Compound & Space group & System & Method & Remark & Result \\
\hline
As2 Ga3 In1 Sb2 & Amm2 & - & PBE & - & θ$_{D}$ from the mean sound velocity 253.5 K \\
Mg1 Na2 Sn1 & P6$_{3}$/mmc & under uniaxial strain of +2% in the [0001] direction, other dimensions fixed & WC & without LO-TO splitting & ω$_{max}$(Γ) 244 cm⁻¹ \\
Ag4 Br1 Cl5 In2 & P3m1 & - & PET-OMAD-S (machine-learned potential) & without LO-TO splitting & ω$_{max}$(Γ) 206 cm⁻¹ \\
Ge1 Pd2 Si1 & P2$_{1}$/m & +1.5% [001]/[100] shear strain & r²SCAN & - & theoretical energy gap 0.00 eV \\
calomel (mercurous chloride) & - & ε$_{biax}$ = +2% in the (100) plane & r2SCAN+D3(BJ) & doubtful & mean nearest-neighbor separation 2.477 Å; shortest Hg–X distance (X in the first shell) 2.477 Å \\
SnGe3O8 & Immm & -1.2% uniaxial strain along [010] & PBE+D3 & - & CBM effective mass 0.20 m₀ \\
Mo2 Se8 V1 Zr1 & P$\bar{3}$m1 & - & RPBE & - & magnetization M 0.10 Bohr magnetons per atom \\
Ge1 Si5 Sn2 & R3m & ε$_{biax}$ = +2% in the (100) plane & PBEsol & - & energy relative to the unstrained structure 8.738 meV atom⁻¹; average in-plane normal stress (+ tensile, − compressive) 2.908 GPa \\
PbMgS2 & R-3m & - & LDA & - & frequency of the lowest Γ-point optical mode (negative values denote imaginary frequencies) 94.97 cm⁻¹ \\
Cd1 Se1 Sn1 Te1 & R3m & fixed SnGeSeTe cell & LDA & without LO-TO splitting & ω$_{max}$(Γ) 138 cm⁻¹ \\
GaBAsSb & R3m & - & PET-OMAD-S (machine-learned potential) & - & frequency of the lowest Γ-point optical mode (negative values denote imaginary frequencies) 23.91 cm⁻¹ \\
LiOH (lithium hydroxide) & P4/nmm & uniaxial [100] strain of +1.5% & HSE06@PBE & - & theoretical energy gap 6.11 eV \\